Calculated properties

[r²SCAN+rVV10] AgSn2Sb3 (silver tin antimonide) (Cc), (13-3) surface plane: surface energy = 0.6 J/m²
[r2SCAN] (110)-oriented rock-salt InP surface: surface energy = 0.6 J/m²; vs expt.: InP (F-43m): surface energy 0.86 J/m² ((110) face, fracture surface energy)
[r2SCAN] rutile MgF2 (P42/mnm), (101) surface: surface energy = 0.9 J/m²
[r²SCAN+rVV10] Cs8Ga27Sb19 (cesium gallium antimonide) (R3), (01-12) surface plane (remark: may be polar): surface energy = 0.7 J/m²
[r2SCAN] Na2TiF6 (sodium titanium fluoride) (R3), (10-17) surface plane: surface energy = 0.3 J/m²
[r2SCAN] Ir4Si3As (Pm), (013) surface: surface energy = 1.9 J/m²
[r²SCAN+rVV10] Cs2KSb (cesium potassium antimonide) (F-43m), (111) surface plane: surface energy = 0.3 J/m²
[r²SCAN+U] Mg2MnNb2O8 (C2/c), (100) surface: surface energy = 1.1 J/m²
[r2SCAN] (110)-oriented TlAgGeTe3 surface (Cc) (remark: perhaps lowered by a distortion): surface energy = 0.1 J/m²
[r2SCAN] Al3Te5 (Pmma), (100) surface: surface energy = 0.1 J/m²
[r2SCAN] Pb2In2S5 (lead indium sulfide) (C2/m), (201) surface plane: surface energy = 0.2 J/m²
[r²SCAN+rVV10] LiBeP (lithium beryllium phosphide) (P6_3mc), (0001) surface plane: surface energy = 0.7 J/m²
[r2SCAN] Rb2Co2PtTe6 (P-31m), (0001) surface, no spin: surface energy = 0.2 J/m²
[r²SCAN+rVV10] BONH2 (P-1), (001) surface (remark: perhaps lowered by a distortion): surface energy = 0.2 J/m²
[r2SCAN] SrHfS2 (strontium hafnium sulfide) (P6_3/mmc), (10-10) surface plane: surface energy = 0.7 J/m²
[r2SCAN] V4SiC3 (P63/mmc), (20-21) surface: surface energy = 2.1 J/m²
[r2SCAN] LiIn2AsS2 (I-4m2), (116) surface: surface energy = 0.5 J/m²
[r²SCAN+rVV10] (3-10)-oriented Y4CoAl3W4O24 surface (P1), no spin: surface energy = 1.3 J/m²
[r2SCAN] AlSi3C3N (Pmm2), (010) surface (remark: may be polar): surface energy = 2.6 J/m²
[r²SCAN+rVV10] (20-1)-oriented PbAs2Po4 surface (C2/m): surface energy = 0.3 J/m²
[r²SCAN+rVV10] (11-21)-oriented intermetallic AcMg2Bi2 surface (P-3m1): surface energy = 0.6 J/m²
[r²SCAN+rVV10] (331)-oriented zinc-blende MnS surface (remark: may be polar): surface energy = 0.9 J/m²
[r²SCAN+rVV10] Ti2Co2SnTe (titanium cobalt tin telluride) (P-4m2), (201) surface plane, no spin (remark: may be polar): surface energy = 2.2 J/m²
[r2SCAN] TaFeAs (tantalum iron arsenide) (F-43m), (100) surface plane, no spin: surface energy = 2.8 J/m²